rev-vdW-DF2 gives the ruthenium (10$\bar{1}$1) surface with adsorbed CH$_{3}$ (0.93 nm² of surface per periodic cell) (remark: at best metastable in rev-vdW-DF2; a forced packing, past saturation) a work function at an adsorbate density of 11.9 nm⁻² of 4.34 eV, an average QTAIM (Bader) charge per adsorbate at 11.9 nm⁻² of -0.25 e, a work function at an adsorbate density of 13.0 nm⁻² of 4.05 eV and an average QTAIM (Bader) charge per adsorbate at 13.0 nm⁻² of -0.25 e.
PBEsol on rescaled r²SCAN geometries predicts that a freestanding [110]-oriented nanowire, 0.62 nm in diameter, of tetragonal CuAl$_{2}$ (I4/mcm) (18-atom Al$_{12}$Cu$_{6}$ repeat unit) (remark: this method missed its lab check on elements' work functions; run without spin, though it may be magnetic) has an electron work function of 4.25 eV.
rev-vdW-DF2 gives an adlayer of CN on Si-terminated tetragonal WSi2(112) (1.24 nm² cell) (remark: the surface itself rearranges; lies above a mixture of thinner and denser layers in rev-vdW-DF2) a work function at an adsorbate density of 6.4 nm⁻² of 6.79 eV, an average QTAIM (Bader) charge per adsorbate at 6.4 nm⁻² of -1.36 e, a work function at an adsorbate density of 8.0 nm⁻² of 7.46 eV and an average QTAIM (Bader) charge per adsorbate at 8.0 nm⁻² of -1.22 e.
rev-vdW-DF2 predicts that an adlayer of Cp on Ni-terminated δ-Ni2Si(100) (axes b < a < c) (1.57 nm² of surface per periodic cell) has a work function at an adsorbate density of 4.5 nm⁻² of 4.52 eV and an average QTAIM (Bader) charge per adsorbate at 4.5 nm⁻² of -0.33 e.
r²SCAN+rVV10 predicts that pseudomorphic Ti on Rh(110) (1 monolayer) (remark: the slab's magnetism may be an artefact) has a work function, φ of 3.23 eV, a minimum interatomic distance between the first monolayer and substrate Rh of 2.46 Å, an atoms-in-molecules (AIM) charge per atom of the first layer of 1.16 e, an absolute value of the Hirshfeld-projected spin moment per atom, top layer of 0.01 Bohr magnetons and a surface d-band center vs. E$_{F}$, top layer of 0.74 eV.
r²SCAN+rVV10 predicts that pseudomorphic Mo on Ir(100) (2 monolayers) has a work function, φ of 4.58 eV, a minimum interatomic distance between the first monolayer and substrate Ir of 2.69 Å, an atoms-in-molecules (AIM) charge per atom of the first layer of 0.56 e, an absolute value of the Hirshfeld-projected spin moment per atom, top layer of 0.00 Bohr magnetons and a surface d-band center vs. E$_{F}$, top layer of -0.16 eV.
r²SCAN+rVV10 gives an inhibitor layer of hexanethiol (bound by HexSH → C6H13* + S* + ½ H2) on clean Mo(110) (0.7 molecules per nm² in a 1.54 nm² surface cell) (remark: the first product reacted further; this form may be reached only by further steps) a vacuum level relative to the Fermi level, E$_{vac}$ − E$_{F}$ of 4.14 eV.
PBEsol on rescaled r²SCAN geometries gives a freestanding (110) thin film (t = 1.83 nm) of cubic Al (Fm$\bar{3}$m) (13-layer slab) (remark: this method missed its lab check on elements' work functions) an electron work function of 4.12 eV.
r2SCAN predicts that a free-standing 0.86 nm diameter [111] nanowire of W (Im-3m) (10 atoms per repeat) (remark: this method missed its lab check on elements' work functions) has an electron work function of 4.24 eV.
rev-vdW-DF2 predicts that an adlayer of CH on Si-terminated C54-TiSi2(111) (1.36 nm² cell) (remark: lies above a mixture of thinner and denser layers in rev-vdW-DF2) has a work function at an adsorbate density of 6.6 nm⁻² of 3.98 eV and an average QTAIM (Bader) charge per adsorbate at 6.6 nm⁻² of -1.77 e.
r2SCAN predicts that a freestanding (111) thin film (t = 1.84 nm) of cubic CoSi$_{2}$ (Fm$\bar{3}$m) (18-atomic-layer slab, Si-terminated on both sides, unrelaxed spacing of 0.77 Å to the subsurface Co layer, ordered N adlayer of 8.2 atoms/nm² on the top surface) (remark: this method missed its lab check on elements' work functions; the adsorbed layer is unstable against desorbing as molecules) has a WF (avg. of top and bottom faces) of 5.15 eV.
rev-vdW-DF2 predicts that an adlayer of N(CH3)2 on Si-terminated TiSi(210) (axes b < c < a) (0.97 nm² cell) has a work function at an adsorbate density of 1.0 nm⁻² of 3.94 eV, an average QTAIM (Bader) charge per adsorbate at 1.0 nm⁻² of -0.73 e, a work function at an adsorbate density of 2.1 nm⁻² of 3.53 eV, an average QTAIM (Bader) charge per adsorbate at 2.1 nm⁻² of -0.75 e, a work function at an adsorbate density of 3.1 nm⁻² of 3.63 eV and an average QTAIM (Bader) charge per adsorbate at 3.1 nm⁻² of -0.56 e.
PBEsol on rescaled r²SCAN geometries gives a freestanding (0001) thin film (t = 0.84 nm) of hexagonal VSi$_{2}$ (P6$_{2}$22) (4-layer slab) (remark: this method missed its lab check on elements' work functions) an electron work function of 4.16 eV.
r2SCAN gives a free-standing 0.74 nm thick (111) film of NiAl (Pm-3m) (9 atomic layers, both faces Al-terminated, with 7.1 O atoms/nm² adsorbed in an ordered layer on the top face) (remark: this method missed its lab check on elements' work functions) a WF (avg. of top and bottom faces) of 3.91 eV.
r²SCAN+rVV10 predicts that pseudomorphic Fe on Ti(0001) (3 monolayers) (remark: the slab's magnetism may be an artefact) has a work function, φ of 4.20 eV, a minimum interatomic distance between the first monolayer and substrate Ti of 2.64 Å, an absolute value of the Hirshfeld-projected spin moment per atom, top layer of 3.20 Bohr magnetons and a surface d-band center vs. E$_{F}$, top layer of -1.31 eV.
RPBE on rescaled r²SCAN geometries gives a free-standing 0.99 nm diameter [111] nanowire of Nb (Im-3m) (12 atoms per repeat) (remark: this method missed its lab check on elements' work functions; the relaxation wasn't fully converged) an electron work function of 3.93 eV.
rev-vdW-DF2 predicts that the NH$_{2}$(ads) layer on HfSi(210) (Si-term., b < c < a) (1.07 nm² of surface per periodic cell) (remark: lies above a mixture of thinner and denser layers in rev-vdW-DF2) has a work function at an adsorbate density of 14.0 nm⁻² of 3.01 eV and an average QTAIM (Bader) charge per adsorbate at 14.0 nm⁻² of -0.63 e.
rev-vdW-DF2 predicts that a layer of NH$_{2}$ adsorbed on the molybdenum/silicon-terminated (110) face of tetragonal-phase MoSi$_{2}$ (1.25 nm² of surface per periodic cell) has a work function at an adsorbate density of 0.8 nm⁻² of 4.15 eV, an average QTAIM (Bader) charge per adsorbate at 0.8 nm⁻² of -0.70 e, a work function at an adsorbate density of 3.2 nm⁻² of 3.38 eV, an average QTAIM (Bader) charge per adsorbate at 3.2 nm⁻² of -0.71 e, a work function at an adsorbate density of 5.6 nm⁻² of 2.97 eV and an average QTAIM (Bader) charge per adsorbate at 5.6 nm⁻² of -0.73 e.
r²SCAN+rVV10 predicts that pseudomorphic Ni on clean Ti-terminated TiN(111) (1 ML thick) (remark: the slab's magnetism may be an artefact) has a work function, φ of 3.96 eV, a minimum interatomic distance between the first monolayer and substrate Ti of 2.48 Å, an atoms-in-molecules (AIM) charge per atom of the first layer of -0.65 e, an absolute value of the Hirshfeld-projected spin moment per atom, top layer of 0.50 Bohr magnetons and a surface d-band center vs. E$_{F}$, top layer of -1.50 eV.
rev-vdW-DF2 predicts that an adlayer of IrCp on Si-terminated IrSi(011) (axes b < a < c) (1.57 nm² of surface per periodic cell) has a work function at an adsorbate density of 0.6 nm⁻² of 4.25 eV, an average QTAIM (Bader) charge per adsorbate at 0.6 nm⁻² of -0.43 e, a work function at an adsorbate density of 1.3 nm⁻² of 3.91 eV, an average QTAIM (Bader) charge per adsorbate at 1.3 nm⁻² of -0.49 e, a work function at an adsorbate density of 1.9 nm⁻² of 3.69 eV and an average QTAIM (Bader) charge per adsorbate at 1.9 nm⁻² of -0.52 e.
rev-vdW-DF2 predicts that an adsorbate layer of CN on NbSi$_{2}$(10$\bar{1}$2) with Si termination (1.53 nm² of surface per periodic cell) (remark: the surface itself rearranges; may be far too high, as forms that rebuild the surface were set aside) has a work function at an adsorbate density of 12.4 nm⁻² of 7.22 eV and an average QTAIM (Bader) charge per adsorbate at 12.4 nm⁻² of -1.69 e.
RPBE on rescaled r²SCAN geometries gives a freestanding (111) thin film (t = 3.1 nm) of cubic Cu (Fm$\bar{3}$m) (15-layer slab) (remark: this method missed its lab check on elements' work functions) an electron work function of 4.58 eV.
r²SCAN+rVV10 gives a fully strained (unrelaxed in-plane) epitaxial Co layer on Mo(110) (1 ML thick) a work function, φ of 4.30 eV, a minimum interatomic distance between the first monolayer and substrate Mo of 2.51 Å, an atoms-in-molecules (AIM) charge per atom of the first layer of -0.15 e, an absolute value of the Hirshfeld-projected spin moment per atom, top layer of 1.79 Bohr magnetons and a surface d-band center vs. E$_{F}$, top layer of -1.46 eV.
r2SCAN predicts that a freestanding (100) thin film (t = 1.17 nm) of tetragonal NbP (I4$_{1}$md) (7-layer slab) (remark: this method missed its lab check on elements' work functions; magnetic here, unlike the bulk, perhaps spuriously) has an electron work function of 4.69 eV.
rev-vdW-DF2 predicts that the nickel (111) surface with adsorbed Al(CH$_{3}$) (0.85 nm² of surface per periodic cell) has a work function at an adsorbate density of 9.4 nm⁻² of 4.29 eV, an average QTAIM (Bader) charge per adsorbate at 9.4 nm⁻² of 1.12 e, a work function at an adsorbate density of 10.6 nm⁻² of 4.38 eV and an average QTAIM (Bader) charge per adsorbate at 10.6 nm⁻² of 1.07 e.
rev-vdW-DF2 gives one Fe atom on free-standing monolayer 1H-TaS2 with O in place of one S of the upper face (where it lands from above, in a periodic sheet of 48 atoms) a work function of the atom-bearing side of 5.71 eV.
RPBE on rescaled r²SCAN geometries predicts that a freestanding [100]-oriented nanowire, 1.31 nm in diameter, of cubic Ag (Fm$\bar{3}$m) (32 atoms/cell) (remark: this method missed its lab check on elements' work functions) has an electron work function of 3.98 eV.
r²SCAN+rVV10 gives pseudomorphic Co on Rh(110) (2 monolayers) (remark: the slab's magnetism may be an artefact) a work function, φ of 4.37 eV, a minimum interatomic distance between the first monolayer and substrate Rh of 2.66 Å, an atoms-in-molecules (AIM) charge per atom of the first layer of 0.17 e, an absolute value of the Hirshfeld-projected spin moment per atom, top layer of 2.06 Bohr magnetons and a surface d-band center vs. E$_{F}$, top layer of -1.79 eV.
r2SCAN gives a freestanding (0001) thin film (t = 3.02 nm) of hexagonal MoP (P$\bar{6}$m2) (19 atomic planes thick, molybdenum outermost on each side) (remark: this method missed its lab check on elements' work functions) an electron work function of 4.12 eV.
rev-vdW-DF2 predicts that single Fe adatom on a free-standing pristine 1H-NbS$_{2}$ monolayer (adsorbed state, 48-atom supercell of the sheet) has a work function of the atom-bearing side of 5.85 eV.
RPBE//r²SCAN+rVV10 predicts that Cl-covered Pt(110) at a coverage of 1.1 Cl atoms/nm², starting from the clean surface (simulation cell with a 0.87 nm² cross-section parallel to the surface) (remark: its electronic state is in doubt; r2SCAN+rVV10 missed its lab check on level shifts; r2SCAN+rVV10's magnetism here may be an artefact) has an electronic work function of 5.25 eV and a change in work function from the unmodified surface of 0.14 eV.
r²SCAN+rVV10 predicts that pseudomorphic Rh/TiN(111) with 1.0 ML of O substituting for the next N layer (2 ML) (remark: an idealized termination) has a work function, φ of 4.63 eV, a minimum interatomic distance between the first monolayer and substrate O of 2.17 Å, an atoms-in-molecules (AIM) charge per atom of the first layer of 0.21 e, an absolute value of the Hirshfeld-projected spin moment per atom, top layer of 1.61 Bohr magnetons and a surface d-band center vs. E$_{F}$, top layer of -1.63 eV.